[HSE] NaLiZnSe2 (space group C2/m), (110) surface, 7.6 Å film: EA = 2.73 eV
[HSE] Ag₄Hg₂SiGeS₈ (space group Pm): average distance between Si and its 4 nearest neighbours = 2.135 Å, average distance between Ge and its 4 nearest neighbours = 2.224 Å
[v2-sregTM] (010) PtPd₅GeSi₂ surface (space group Amm2), 11.2 Å thick film: density of states within about 0.2 eV of the Fermi energy = 0.267 states/eV per atom
[PET-OMat-S (machine-learned potential)] CoPt₃Se₈ (space group R3̄m) (remark: doubtful: it includes the strain energy of another functional's geometry): formation energy from the elements = -0.34 eV/atom
[GGA-PBEsol] NbPd₉Al₂ (space group P4/mmm), Vac(Al)⁰ center, 48-site supercell: density of states within about 0.4 eV of the Fermi energy = 0.594 states/eV per atom
[GGA-PBEsol] GaAl₆P₂As₅ (space group R3m), Sn(Al) center (site 6 of 6), substituted fraction x = 1/18: calculated maximum gap around the Fermi energy = 0.978 eV, calculated occupied-unoccupied gap = 0.000 eV
[HSE] Pt₂AgGa (space group P4/mmm): density of states within about 0.4 eV of the Fermi energy = 0.205 states/eV per atom
[r2SCAN+SOC] Hf₂Zr₃N₄ (space group P3̄m1): density of states within about 0.4 eV of the Fermi energy = 0.411 states/eV per atom
[LDA+U] BaSrNi2O6 (space group P-6m2): direction-averaged hole mass m_h (harmonic mean) = 5.385 m₀, Γ-point frequency of the computational cell's topmost phonon branch = 685.8 cm⁻¹
[SevenNet-l3i5 (machine-learned potential)] CoPtZn2 (space group P4/mmm), Ni substituting for Zn, 1 in 16: substitution energy = 0.73 eV
[HISS] V₅W₄Ru, (101) surface slab, film thickness ~9 Å, {510}-oriented with respect to the parent cubic axes, Ta in place of the outermost V: workfunction = 3.84 eV
[DFT-LDA] Ba2BiTaO6 (space group R-3), Sn substituting for Ta, 1 in 4 (remark: doubtful): net spin magnetic moment per cell = 0.279 μ_B, maximum site-projected spin moment = 0.017 μ_B